First-principles data

## HfZrO4 (P21), Ti on Hf's site, an ordered alloy
r²SCAN results
remark: the spin is unsure
unpaired electrons (charge +2): 0.0
unpaired electrons (charge 0): 0.0
unpaired electrons (charge -1): 1
unpaired electrons (charge -2): 2
local moment on the Ti atom (charge -1, in its PAW sphere): 0.87 μB
local moment on the Ti atom (charge -2, in its PAW sphere): 1.44 μB

## GaInO4Zn (R3m), Bi_Ga defect
r²SCAN results
unpaired electrons (charge +2): 0.0
unpaired electrons (charge +1): 1
unpaired electrons (charge 0): 0.0
local moment on the Bi atom (charge +1, in its PAW sphere): 0.11 μB

## YAG (Y3Al5O12) (Ia-3d), interstitial Mg
r²SCAN results
remark: a lower state may be missing
unpaired electrons (charge +2): 0.0
unpaired electrons (charge +1): 1

## periclase (MgO), Pb_Mg defect
r²SCAN results
unpaired electrons (charge +2): 0.0
unpaired electrons (charge +1): 1
unpaired electrons (charge 0): 0.0
local moment on the Pb atom (charge +1, in its PAW sphere): 0.28 μB

## ordered Ge0.25Si0.75 (P-4m2), Au_Ge defect, an ordered alloy
r²SCAN results
remark: the spin is unsure
unpaired electrons (charge 0): 1
unpaired electrons (charge -1): 0.0
local moment on the Au atom (charge 0, in its PAW sphere): 0.12 μB

## BN (F-43m), C on N's site
r²SCAN results
unpaired electrons (charge 0): 1
unpaired electrons (charge -1): 0.0

## ferroelectric orthorhombic HfO2, Ba_Hf defect
r²SCAN results
remark: the spin is unsure
unpaired electrons (charge 0): 2
unpaired electrons (charge -1): 1
unpaired electrons (charge -2): 0.0
local moment on the Ba atom (charge 0, in its PAW sphere): 0.07 μB

## diamond cubic Si, Co_i defect
r²SCAN results
remark: a lower state may be missing
unpaired electrons (charge +1): 2
unpaired electrons (charge 0): 1
unpaired electrons (charge -1): 0.0
local moment on the Co atom (charge +1, in its PAW sphere): 1.66 μB
local moment on the Co atom (charge 0, in its PAW sphere): 1.01 μB

## LiNbO3-type LiO3Ta, B_Li defect
r²SCAN results
unpaired electrons (charge +2): 0.0
unpaired electrons (charge +1): 1
unpaired electrons (charge 0): 0.0

## zinc-blende AlAs, Zr_Al defect
r²SCAN results
unpaired electrons (charge +1): 0.0
unpaired electrons (charge 0): 1

## C (Fd-3m), B_i defect
r²SCAN results
remark: the spin is unsure; a lower state may be missing; the guest may have taken a host atom's site
unpaired electrons (charge 0): 1
unpaired electrons (charge -2): 1

## rhombohedral MoS2, H_i defect
r2SCAN+rVV10 results
remark: a lower state may be missing
unpaired electrons (charge +1): 0.0
unpaired electrons (charge 0): 1
unpaired electrons (charge -1): 0.0
local moment on the H atom (charge 0, in its PAW sphere): 0.06 μB

## ZrO2 (P42/nmc), Mo on Zr's site
r²SCAN results
remark: the spin is unsure
unpaired electrons (charge +2): 0.0
unpaired electrons (charge +1): 1
unpaired electrons (charge 0): 2
unpaired electrons (charge -1): 1
local moment on the Mo atom (charge +1, in its PAW sphere): 0.82 μB
local moment on the Mo atom (charge 0, in its PAW sphere): 1.70 μB

## tetragonal BaO3Ti (P4mm), Zn_Ba defect
r²SCAN results
remark: the perfect host is probably unstable at 0 K; the spin is unsure
unpaired electrons (charge +1): 1
unpaired electrons (charge 0): 0.0

## 2H-S2W (P6_3/mmc), Rh_W defect
r2SCAN+rVV10 results
remark: the spin is unsure
unpaired electrons (charge 0): 1
unpaired electrons (charge -1): 0.0
local moment on the Rh atom (charge 0, in its PAW sphere): 0.15 μB

## rutile O2Ti, As_Ti defect
r²SCAN results
unpaired electrons (charge +1): 0.0
unpaired electrons (charge 0): 1